Calculated properties

Q: What does r2SCAN give for Hf2Zr2Os2PdPtSb4 [C2]?
A: The ρ is 11.14 g cm⁻³, the E$_{compound}$ − E$_{competing}$ phases is 3 meV/atom and the crystal binding energy relative to isolated atoms is 5.86 eV per atom.

Q: What does r2SCAN+rVV10 give for monoclinic CuZn$_2$ [P2$_1$/m, no. 11]?
A: The ρ is 8.46 g cm⁻³, the crystal binding energy relative to isolated atoms is 2.59 eV per atom and the total DOS at the Fermi energy is 0.237 per eV per atom.
In experiments on CuZn2 (danbaite, cubic), the density is 7.36 g/cm³ (calculated from cell, X-ray).